Simulation summary

HfZrC2 [P3m1], Sc substituting for Zr (site 2 of 3), 1 in 9
functional: DFT (PBEsol)
electronic DOS in a window of about ±0.4 eV centered on the Fermi energy: 0.166 states/eV per atom

AuLaYZn [F-43m, No. 216], Ag substituting for Au (Ag(Au)), on 1 of 8 sublattice sites
functional: optB88-vdW
electronic DOS in a window of about ±0.4 eV centered on the Fermi energy: 0.973 states/eV per atom